DFT results

* In<sub>3</sub>Al<sub>3</sub>PAs<sub>5</sub> [Pm], substitutional Te on the As site (site 3 of 5), 1-in-10 replacement: DFT-r2SCAN (remark: doubtful) substitution energy E<sub>sub</sub> 1.13 eV
* RbLi2F3 [Immm]: DFT-PBEsol lowest ω<sub>opt</sub>(Γ) (< 0 if imaginary) 96.10 cm^-1
* Pd<sub>2</sub>B [Pnnm]: rSCAN average DOS within approximately ±0.4 eV of the Fermi level 0.260 states/eV per atom
* Hf<sub>2</sub>Ta<sub>4</sub>C<sub>5</sub> [C2/m]: DFT-r2SCAN average DOS within approximately ±0.4 eV of the Fermi level 0.295 states/eV per atom
* ScAgGe [P-6m2]: DFT-PBEsol average DOS within approximately ±0.2 eV of the Fermi level 0.283 states/eV per atom, arithmetic mean of the Voigt and Reuss shear moduli 53.93 GPa, Young's modulus (Voigt–Reuss–Hill average) 136.9 GPa, elastic constant C<sub>11</sub> 193.3 GPa, elastic constant C<sub>12</sub> 95.58 GPa, elastic constant C<sub>13</sub> 55.35 GPa
* RuB [P-6m2]: LDA (VWN)+SOC average DOS within approximately ±0.4 eV of the Fermi level 0.318 states/eV per atom
* LaLuTa<sub>2</sub>O<sub>8</sub> [P2], substitutional Hf on the Ta site (site 2 of 2), 1-in-4 replacement: DFT-HSE06 calculated largest E<sub>g</sub> near the Fermi energy 4.305 eV, calculated gap between the highest occupied and lowest unoccupied levels 0.787 eV, net spin magnetisation per cell 1 μ_B, highest spin moment of any atom 0.396 μ_B
* Zr<sub>4</sub>InC<sub>2</sub>S [P-6m2], (11-20) facet, 6.7 Å thick: HISS average DOS within approximately ±0.2 eV of the Fermi level 0.380 states/eV per atom
* SnGeSe<sub>3</sub> [P2<sub>1</sub>/c], sheet, 1L nanosheet: r²SCAN+rVV10 ionization potential (IP) 5.55 eV
* RuIrCuAl [P4mm], (110) surface, 10.1 Å film: DFT-PBEsol work function 4.93 eV
* Zr2CoNi3Ge3 [Amm2]: HSE12s calculated electronic band gap 0.00 eV
* wolframite-type ScTaO<sub>4</sub> [P2/c], (110) facet, 11.0 Å thick: DFT (LDA) E<sub>vac</sub> − E<sub>CBM</sub> 3.35 eV
* YSc<sub>5</sub>AlN<sub>7</sub> [Cm], substitutional C on the N site (site 2 of 7), 1-in-14 replacement: DFT-PBEsol (remark: doubtful: it relaxed to a cell whose proportions differ from the given one's by over 8%) substitution energy E<sub>sub</sub> 3.90 eV
* W<sub>2</sub>B<sub>3</sub> [Imm2]: revTPSS (remark: doubtful: it includes the strain energy of another functional's geometry) ΔE<sub>f</sub> -0.36 eV/atom
* BaMn<sub>2</sub>C<sub>2</sub> [I4/mmm], (101) facet, 10.2 Å thick: DFT-r2SCAN average DOS within approximately ±0.2 eV of the Fermi level 0.594 states/eV per atom, spin polarisation of the electronic states near the Fermi level -18.13 %, highest spin moment of any atom 2.916 μ_B
* Zn<sub>2</sub>HfO<sub>4</sub> [Pbam], (010) facet, 14.4 Å thick: r²SCAN+rVV10 calculated electronic band gap 3.30 eV